Calculated properties

180° DW on (21-30) in wurtzite-type Al0.083Ga0.917N, IDB*, kink density 1 per 2.5 cells, wall displacement via kink migration, single random-alloy realization, 216 sites; r2SCAN+rVV10; Al mean bond length (domain interior) 1.893 Å; Ga mean bond length (domain interior) 1.944 Å; lav(Al), domain wall 1.886 Å; lav(Ga), domain wall 1.938 Å
the 180° domain wall on (31-40) in wurtzite AlN, an IDB* with a kink every 3½ cells, whose step moves those kinks; r2SCAN+rVV10; Al mean bond length (domain interior) 1.889 Å; lav(Al), domain wall 1.883 Å; average Al bond length at the saddle point of domain-wall motion 1.881 Å